TiN (titanium nitride) in Fm-3m, No. 225, brittle cleavage along a (100) sheet of Nb solutes occupying Ti lattice sites, Nb coverage 2.79 nm⁻², i.e. 1 per 4 surface primitive cells, neutral supercell, 2.12 Å interplanar spacing at the cut, both fracture faces terminated by Ti and N by PBEsol on rescaled r2SCAN geometries (remark: not checked against measurements) -> change in rigid work of separation per Nb atom relative to the pure crystal 0.06 eV, maximum traction under rigid separation (estimated at the r2SCAN peak-traction opening) 34.1 GPa, relative change in maximum cleavage stress with respect to the pristine crystal, estimated at the separation where the r²SCAN traction peaks 1.7 %